Computed values

| crystal | symmetry | functional | result |
|---|---|---|---|
| ZnCo2Se4 | C2/m, monoclinic | Boltzmann equation in r²SCAN+rVV10 | share of the lattice thermal conductivity that is tunnelling between modes at 300 K by the Boltzmann equation in r2SCAN 11.00 %; mean width of the phonons, as a share of their frequency, at 300 K by the Boltzmann equation in r2SCAN 3.70 % |
| BeSiS3 | Pmna | Boltzmann equation in r²SCAN | share of the lattice thermal conductivity that is tunnelling between modes at 300 K by the Boltzmann equation in r2SCAN 4.76 %; ratio of the best direction's lattice thermal conductivity to the worst's at 300 K by the Boltzmann equation in r2SCAN 1.47; lattice thermal conductivity in r2SCAN at 300 K in the worst direction 7.80 W/(m K); mean width of the phonons, as a share of their frequency, at 300 K by the Boltzmann equation in r2SCAN 0.69 %; mean lattice thermal conductivity at 300 K by the Boltzmann equation in r2SCAN 9.23 W/(m K) |
| InGeSe | R-3m, rhombohedral | Boltzmann equation in r²SCAN+rVV10 | share of the lattice thermal conductivity that is tunnelling between modes at 300 K by the Boltzmann equation in r2SCAN 0.37 %; lattice thermal conductivity in its worst direction at 300 K by the Boltzmann equation in r2SCAN 1.93 W/(m K); mean width of the phonons, as a share of their frequency, at 300 K by the Boltzmann equation in r2SCAN 0.59 % |
| BeAlAsTe | Pmn2_1, orthorhombic | Boltzmann equation in r²SCAN | share of the lattice thermal conductivity that is tunnelling between modes at 300 K by the Boltzmann equation in r2SCAN 0.10 %; ratio of the best direction's lattice thermal conductivity to the worst's at 300 K by the Boltzmann equation in r2SCAN 1.22; lattice thermal conductivity in its worst direction at 300 K by the Boltzmann equation in r2SCAN 40.41 W/(m K); mean width of the phonons, as a share of their frequency, at 300 K by the Boltzmann equation in r2SCAN 0.35 %; mean lattice thermal conductivity in r2SCAN at 300 K 44.0 W/(m K) |